Calculated properties

crystal	space group	system	method	remark	result
gaseous mmp	-	name: 1-methoxy-2-methyl-2-propoxyl radical	CCSD(T)//ωB97X-D3(BJ)	-	electron affinity E(optimized neutral) − E(optimized anion) 2.05 eV
Ag-doped Cu Σ5 (310)[001] symmetric tilt grain boundary (fcc)	-	solute swapped for a Cu atom 2.1 Å from the plane of the boundary, one per 0.81 nm² of boundary area	r2SCAN	this method missed its lab check	solute segregation energy, referenced to a substitutional site in bulk Cu (negative values favour segregation) -0.18 eV
B(OH)₂-OSi(OH)₃ + HF₂⁻ reaction in water (B–O cleavage, borosilicate glass cluster model)	-	3 additional explicit H₂O, etchant at 1 mol L⁻¹, alternative pathway (associative) rather than the lowest found	ωB97M-V/SMD//B3LYP-D4	this method missed its lab check	free energy of activation ΔG_act (25 °C, max. rise from reactants or any prior minimum) 37.8 kJ/mol
ruthenium aluminide	Pm3̄m	vacancy-mediated migration of Mn, substitutional on the Ru site, paired with V_Ru	r2SCAN	-	Bader charge of Mn in the lowest-energy configuration 0.14 e; Mn magnetic moment in the lowest-energy configuration 3.55 Bohr magnetons; relaxation volume Ω_rel of the lowest-energy state 1.1 Å³; nearest manganese-aluminum separation in the lowest-energy state 2.65 angstrom; nearest manganese-ruthenium separation in the lowest-energy state 2.82 angstrom
amorphous Ga-Zn-O with Ga:Zn = 1:1	-	Zn atom (neighbours O at 1.98, 2.00, 2.05 and 2.16 Å; H at 1.76 Å; nearest metal Ga at 3.05 Å; 1.76 Å from the defect) at interstitial H (charge 0; as H on metal; nearest metals Zn at 1.8 Å, Ga at 2.6 Å, Ga at 2.7 Å, Ga at 2.8 Å and Ga at 2.9 Å)	LAK on r²SCAN geometries	a learned potential made the glass; this form is never the stable one in HSE06	atomic s spin population ρs in the PAW sphere -0.002 electrons; atomic p spin population (PAW sphere) 0.012 electrons; spin-up minus spin-down d occupation in the atom's PAW sphere 0.071 electrons
polar orthorhombic (Pca21) ZrO2 with Mg on 3.12% of the cation sites and compensating vacancies on 1.56% of the O sites	-	(111) film at -2% biaxial strain, one quasi-random Zr31MgO63 cell, uniform polarization reversal through the tetragonal structure	r²SCAN+rVV10	-	transition-state volume per cation 33.42 Å³; calculated bandgap (at the transition state) 4.17 eV
amorphous indium gallium zinc oxide with an atomic ratio of In:Ga:Zn = 1:1:4	-	Zn atom (bonded to 4 O at 1.94 to 2.07 Å), pristine, quenched model 2	r²SCAN with semicore states	such values missed their lab check; a learned potential made the glass	⁶⁷Zn quadrupole coupling constant (C_Q) -19.6 MHz
gas-phase reaction WO(NH2)4 → WO(NH2)3 + NH2	-	-	a collision-limit estimate on ωB97M(2)//PBE0-D3(BJ)	not checked against measurements	log10 k∞ (s⁻¹), upper bound, 200 °C -13.3; log10 k∞ (s⁻¹), upper bound, 300 °C -7.6; log10 k∞ (s⁻¹), upper bound, 400 °C -3.7
gas-phase reaction AlF3(OMe2) → AlF3 + Me2O	-	-	a collision-limit estimate on ωB97M-V//PBE0-D3(BJ)	not checked against measurements	log10 k∞ (s⁻¹), upper bound, 200 °C 1.2; log10 k∞ (s⁻¹), upper bound, 300 °C 4.0; log10 k∞ (s⁻¹), upper bound, 400 °C 6.0
amorphous InGaZnO₄	-	Zn atom (bonded to 5 O; to 4 O without the defect; 2.62 Å from the defect) at interstitial H (charge -1; as a hydroxyl; nearest metals Ga at 2.6 Å, Zn at 2.6 Å, Zn at 2.8 Å, In at 2.9 Å and In at 3.1 Å)	HSE06 on r²SCAN geometries	such values missed their lab check; a learned potential made the glass; metals trap two of the electrons, and in HSE06 such forms are almost never as stable as charge +1	⁶⁷Zn quadrupole coupling constant (C_Q) 16.9 MHz
amorphous In-Ga-Zn oxide (In:Ga:Zn = 3:1:2)	-	H atom (of a hydroxyl; nearest O at 0.992 and 1.72 Å; its O has Ga at 1.92 Å (which has 5 O), Zn at 2.07 Å (4 O), In at 2.52 Å (5 O)) at interstitial H (charge +1; as a hydroxyl; nearest metals Zn at 2.3 Å, Ga at 2.4 Å, Zn at 2.7 Å, In at 2.8 Å and Ga at 2.9 Å)	r2SCAN	such values missed their lab check, which had only other elements; a learned potential made the glass	²H quadrupole coupling constant C_Q 0.217 MHz; electric-field-gradient (EFG) asymmetry η 0.04
hexagonal boron nitride	-	As interstitial	r²SCAN+rVV10 with HSE06 band edges	a lower state may be missing; such peaks were too low in GaN	PL peak position for radiative hole capture by the -1 charge state 2.56 eV
Al₂O₃-on-Al₀.₂₅Ga₀.₇₅N heterostructure with (0001) substrate orientation	-	O atom (bonded to 2 Al at 1.70 to 1.73 Å with an angle of 133°; 1.5 Å from the defect's centre; 4.9 Å into the amorphous Al2O3 from the interface at the Ga face (0001) of Al0.25Ga0.75N) at an O vacancy (charge +1; spin moment 1 μB; 4.8 Å into the amorphous Al2O3 from the interface at the Ga face (0001) of Al0.25Ga0.75N) in a stack	r²SCAN ΔSCF on HSE06 geometries	atoms' shifts narrowly missed their lab check; one small model of the interface; the glass has partly ordered; the mean of any spin-split line; atoms move off their sites	EB(O 1s, with defect) − EB(O 1s, same atom without defect) 0.70 eV
SiHF₂* on Si-terminated Mo₃Si(110)	-	-	optB88-vdW//rev-vdW-DF2	the same calculation in rev-vdW-DF2 missed its lab check	formation energy relative to HF(g), SiH₄(g) and H₂(g) -3.52 eV
gas-phase reaction Sc(OtBu)3 + NH3 → Sc(NH2)(OtBu)2 + tBuOH	-	-	ωB97M-V//PBE0-D3(BJ)	not checked against measurements	ΔH_rxn at 298 K 74.3 kJ/mol; ΔrG (298 K, 1 bar) 69 kJ/mol; ΔrG (500 K, 1 bar) 62 kJ/mol; ΔrG (700 K, 1 bar) 54 kJ/mol
the gas-phase dissociative electron attachment e⁻ + SiMe2(NC4H8) → SiMe2 + NC4H8⁻	-	ligand: pyrrolidino	CCSD(T)//ωB97X-D3(BJ)	not checked against measurements	reaction threshold energy from thermochemistry at 0 K 2.28 eV